Relaxed structures from a DFT study of a Ga dangling bond (backed by three As) near the interface of Al2O3 on In0.5Ga0.5As(110)

They can include metastable forms and reference structures, such as a clean host or a free molecule. Learned potentials proposed many of the starting structures, and made any amorphous part.

A reaction's end (Al60As54Ga30H4In24O90), relaxed in r2SCAN:
262
Lattice="11.849 0 0 0 12.4576 0 0.4713 -0.3127 30.4117" pbc="T T T"
As 1.777 3.907 0.141
As 1.638 8.112 0.214
As 7.363 8.237 0.184
As 1.575 12.291 0.33
As 7.808 4.128 0.433
Ga 9.071 1.893 0.638
Ga 3.076 1.777 0.689
Ga 8.901 6.437 0.684
Ga 8.92 10.034 0.724
As 7.712 12.274 0.817
Ga 2.761 6.019 0.899
Ga 2.721 10.224 0.859
H 8.532 12.29 2.091
In 0.27 4.015 2.335
In 6.118 4.015 2.509
In 0.229 8.16 2.486
In 6.078 8.203 2.474
In 0.185 12.29 2.517
As 10.492 1.963 2.626
As 4.506 6.094 2.608
As 10.458 6.1 2.555
As 4.411 10.215 2.629
As 10.427 10.197 2.649
As 4.412 2.036 2.741
In 5.851 12.367 2.753
As 7.669 4.04 4.629
As 1.689 4.064 4.593
Ga 9.048 6.111 4.635
As 1.747 8.171 4.632
As 7.639 8.164 4.598
Ga 9.021 1.962 4.666
Ga 3.115 6.096 4.685
Ga 9.001 10.236 4.679
Ga 3.075 10.265 4.713
As 1.728 12.348 4.657
As 7.633 12.331 4.697
Ga 3.066 2.004 4.775
As 10.375 1.965 6.738
In 6.071 4.037 6.728
In 0.112 4.052 6.692
As 4.465 6.106 6.74
As 10.366 6.122 6.73
In 0.12 8.189 6.693
In 6.061 8.183 6.702
As 4.473 10.27 6.737
As 10.376 10.271 6.724
In 0.125 12.35 6.721
As 4.448 1.978 6.815
In 6.055 12.363 6.795
Ga 9.02 1.981 8.825
As 1.693 4.056 8.794
As 7.654 4.05 8.821
Ga 3.066 6.125 8.784
Ga 9.014 6.129 8.817
As 1.71 8.207 8.773
As 7.656 8.203 8.785
Ga 3.08 10.282 8.78
Ga 9.014 10.286 8.789
As 1.715 12.36 8.803
As 7.656 -0.092 8.856
Ga 3.067 1.991 8.866
As 4.455 6.127 10.819
As 4.477 10.287 10.804
As 10.359 10.295 10.849
In 6.033 -0.068 10.925
In 11.97 -0.085 10.885
As 4.432 1.993 10.934
As 10.363 1.991 10.91
In 6.05 4.054 10.905
In 11.973 4.055 10.905
As 10.375 6.135 10.897
In 6.049 8.198 10.858
In 11.971 8.221 10.867
As 1.758 -0.112 12.939
Ga 3.108 6.144 12.875
As 1.756 8.229 12.912
Ga 3.153 10.295 12.869
Ga 8.906 10.329 12.851
As 7.582 -0.038 13.025
Ga 3.108 1.982 13.037
Ga 8.975 2.006 12.986
As 1.759 4.067 12.965
As 7.6 4.084 13.024
Ga 8.988 6.144 12.964
As 7.609 8.205 12.959
In 11.848 -0.127 14.872
In 11.929 8.303 14.934
As 10.261 10.276 14.852
As 4.559 10.373 14.886
As 10.45 2.032 14.988
As 4.375 6.15 14.984
As 10.419 6.152 14.997
In 5.995 8.203 15.046
In 6.002 4.074 15.145
In 12.035 4.088 15.053
As 4.448 1.989 15.168
In 6.218 -0.023 15.316
Ga 2.606 6.464 16.686
Ga 2.992 10.306 16.74
As 1.602 -0.081 16.927
Ga 8.914 10.27 16.913
Ga 2.794 2.043 17.021
As 7.921 3.829 16.997
Ga 9.01 6.025 17.014
As 1.353 8.48 17.145
As 7.57 8.067 17.166
Ga 9.597 1.758 17.319
As 1.498 4.271 17.329
As 7.803 -0.024 17.434
H 3.945 10.409 17.997
H 7.166 3.974 18.304
O 3.584 6.66 18.32
O 10.328 10.004 18.273
O 10.806 2.839 18.451
O 9.971 5.562 18.849
O 3.394 1.466 18.898
O 10.461 0.507 19.011
O 4.975 4.085 19.133
Al 11.335 4.453 19.089
Al 10.978 11.363 19.185
Al 2.096 0.159 19.287
Al 3.784 5.303 19.396
Al 3.859 7.867 19.57
Al 7.037 8.457 19.605
O 5.163 9.043 19.567
Al 9.736 9.122 19.713
O 8.042 9.889 19.674
O 0.781 11.202 19.732
O 8.762 7.679 19.866
Al 11.155 1.843 19.957
Al 4.018 2.701 19.989
O 6.257 11.583 20.054
O 2.772 4.103 20.235
Al 8.994 6.046 20.245
O 3.192 11.301 20.245
O 1.092 1.386 20.261
O 2.293 8.388 20.342
Al 4.848 10.629 20.319
O 5.923 2.314 20.405
Al 6.24 4.03 20.388
O 0.709 5.723 20.413
O 7.341 5.406 20.523
O 4.513 6.518 20.52
Al 1.879 10.129 20.535
O 10.927 3.629 20.737
O 11.281 8.563 20.656
O 10.063 10.771 20.746
Al 8.09 11.221 20.747
Al 6.299 0.69 20.754
Al 0.783 7.417 20.891
O 8.033 0.549 21.093
O 6.695 7.963 21.378
Al 1.66 4.64 21.499
Al 5.932 6.339 21.597
O 10.645 1.214 21.675
O 3.537 2.159 21.671
Al 1.843 1.812 21.787
O 5.45 4.516 21.918
O 9.815 5.955 21.867
Al 11.168 9.979 21.961
O 5.229 0.422 22.072
O 1.175 9.984 22.149
O 4.969 10.197 22.089
Al 8.986 1.436 22.223
Al 10.194 4.222 22.243
O 7.75 10.511 22.38
O 1.129 3.225 22.524
Al 6.453 9.276 22.528
O 8.718 3.171 22.601
O 2.625 5.457 22.726
O 0.563 7.102 22.707
O 1.39 0.526 22.945
Al 4.805 1.978 23.001
Al 10.619 7.178 22.989
Al 11.442 0.447 23.051
O 5.196 6.617 23.165
O 10.398 8.905 23.157
Al 4.74 11.613 23.231
O 11.021 11.263 23.29
Al 4.333 5.043 23.35
O 8.924 0.458 23.7
O 11.119 4.418 23.721
Al 1.95 9.673 23.71
O 2.886 8.195 23.814
O 6.43 1.974 23.889
Al 1.962 6.64 23.914
Al 7.937 11.408 23.94
O 4.253 3.425 24.047
O 4.052 0.737 24.141
Al 7.552 3.324 24.109
O 3.206 10.885 24.122
O 6.136 8.766 24.162
O 6.238 11.704 24.187
Al 0.452 3.023 24.302
O 11.161 1.589 24.359
Al 4.528 7.682 24.388
Al 2.314 0.601 24.466
O 10.124 6.75 24.617
Al 10.694 10.053 24.583
O 6.858 4.768 24.669
O 3.615 6.052 24.915
O 0.673 9.676 24.899
O 8.839 10.288 24.949
O 2.042 2.263 24.976
Al 9.477 1.302 25.221
Al 5.972 0.659 25.309
O 8.8 2.95 25.328
Al 11.236 5.38 25.257
O 0.913 6.431 25.395
Al 3.694 2.798 25.595
O 12.083 3.882 25.857
Al 6.549 8.571 25.883
O 1.983 -0.212 25.981
O 7.719 0.485 25.953
O 7.525 7.069 26.038
Al 3.308 11.06 25.953
O 4.813 8.237 26.101
Al 9.274 7.078 26.151
O 4.99 1.8 26.34
Al 6.838 5.38 26.285
O 4.919 11.486 26.292
O 10.755 10.347 26.355
Al 3.795 5.645 26.646
O 3 4.026 26.736
O 10.221 5.708 26.761
O 2.505 9.747 26.817
Al 0.637 9.978 26.751
Al 8.967 10.145 26.783
O 10.084 1.467 26.863
O 7.121 9.871 26.931
Al 8.998 3.103 27.122
O 5.388 5.569 27.129
Al 1.187 6.85 27.148
Al 1.325 3.704 27.243
O 9.438 8.411 27.29
O 2.907 7.001 27.438
O 7.79 4.408 27.451
Al 3.737 8.611 27.49
O 12.148 8.31 27.593
Al 1.709 0.359 27.732
Al 7.898 0.393 27.724
Al 5.734 10.793 27.701
O 0.916 2.015 27.802
O 0.465 11.502 27.939
O 0.755 5.299 27.962
O 9.067 11.516 27.98
O 3.329 0.616 28.138
Al 4.907 1.317 28.195
Al 11.065 1.897 28.238
O 8.036 2.056 28.238
O 6.259 -0.053 28.293
O 10.399 3.55 28.311
Al 10.863 5.248 28.348
O 4.725 9.617 28.48
Al 10.653 8.28 28.62
O 5.404 2.866 28.782
Al 6.985 3.427 28.789
Al 10.711 11.513 28.796
O 10.512 6.633 29.36
O 10.683 0.748 29.503
O 10.572 9.838 29.494
H 4.775 1.048 30.183
